[HSE06 on r2SCAN geometries] amorphous gallium zinc oxide with an atomic Ga:Zn ratio of 1:5, O atom (bonded to 4 Zn; 2.87 Å from the defect) (the higher in coupling of 2 such) at an O vacancy holding two H (charge +2; as one H on metal and a hydroxyl; the missing O was bonded to 2 Ga and 1 Zn; nearest metals Ga at 1.4 Å, Zn at 1.9 Å, Ga at 2.3 Å, Zn at 3.6 Å and Zn at 3.6 Å) (remark: such values missed their lab check; a learned potential made the glass; includes a lasting rearrangement of the glass): ¹⁷O quadrupolar coupling constant C_Q = 1.72 MHz
[DFT-r2SCAN] a-In-Ga-O (In:Ga = 1:1) containing an H_i defect, q = -1, d(H–In) = 1.87 Å, 2.33 Å, d_min(H···O) = 2.65 Å (remark: a learned potential made the glass; this method's wavenumbers just missed their lab check): highest hydrogen mode frequency, harmonic = 1300 cm⁻¹, q_Bader(H) = -0.48 e
[B3LYP-D4/C-PCM] aqueous cleavage of the Si-N bond of Si(OSi(OH)3)(OH)2-NHSiH3 (a cluster model of nitride with silica on it) by H3PO4, 3 additional explicit water molecules, 1 M etchant, associative mechanism (remark: this method missed its lab check; ωB97M-V's Si-N barriers are far below those from measured etch rates): Gibbs free energy increase at 25 °C between the two points that define the ωB97M-V barrier = 16.0 kJ/mol
[DFT-r2SCAN] BN (space group F-43m), C on N's site, in its lowest form at each charge (remark: not checked against measurements): relaxation volume at charge -1, Fermi level at the top of the valence band = 2.2 Å³, defect relaxation volume in charge state -1 at EF = E_CBM = 1.6 Å³, strain derivative of the defect formation energy, dE_f/dε, for biaxial tension in the (001) plane, q = -1, EF at the VBM = -83 meV/%, strain derivative of the defect formation energy under uniaxial tension along [110], charge state -1, Fermi level at the VBM = -42 meV/%